First-principles data

* non-crystalline InGaZnO4, H atom (neighbours Ga at 1.74 Å (which has 4 O), Zn at 1.79 Å (4 O); nearest O at 2.45 and 2.48 Å) at an O vacancy holding one H (charge 0; as H on metal; the missing O was bonded to 2 In and 1 Zn; nearest metals In at 2.0 Å, In at 2.0 Å, Zn at 2.2 Å, Ga at 2.9 Å and Ga at 3.0 Å): LAK on r²SCAN geometries (remark: not checked against measurements; a learned potential made the glass; it may ionize in a larger cell; this form is never the stable one in HSE06) isotropic hyperfine constant A_iso of ¹H 73.2 MHz, principal ¹H hyperfine coupling constant of least magnitude 69.6 MHz, middle eigenvalue of the ¹H hyperfine matrix (ordered by magnitude) 70.3 MHz, A_max(¹H) (hyperfine principal value of largest magnitude) 79.8 MHz